Simulation summary

Formula; Space group; Case; Method; Remark; Electron affinity [eV]; observed
ZnSe; P42/mnm; (101) surface, 10.4 Å film; r2SCAN+D3(BJ); -; 3.6; ZnSe (F-43m): electron affinity = 4.09 eV (approximate value)
francium platinum iodide Fr2PtI6; -; (111) slab, ≈13-Å-thick layer with the outermost Fr substituted by Cs, indices in the ordered crystal's lattice basis; hybrid DFT (HSE06); -; 4.5; -
CdZn4Se3Te2(0 1 0) surface; Imm2, orthorhombic; 4.2 Å slab; DFT-PBEsol; -; 3.5; -
dibarium silicide(0 0 1) surface; Pnma, orthorhombic; 19.9 Å slab; HSE12s; doubtful: the run may have ended in a false, metastable or unconverged electronic or spin state; 1.9; -
CdSnSCl2; Cmcm, orthorhombic; 2D form, 1-layer slab; r2SCAN+rVV10; -; 3.0; -
potassium lithium sulfide KLiS; -; (100) slab, approximately 13 Å thick, with Na on the outermost K sites; hybrid DFT (HSE06); -; 1.7; -
gallium niobate(0 1 0) surface; Pnc2, orthorhombic; 4.7 Å slab; hybrid DFT (HSE06); -; 4.6; -
magnesium cadmium selenide MgCd4Se5; -; (010) slab, roughly 9 Å in thickness, corresponding to a {110} face of the cubic parent; DFT (r2SCAN); -; 4.0; -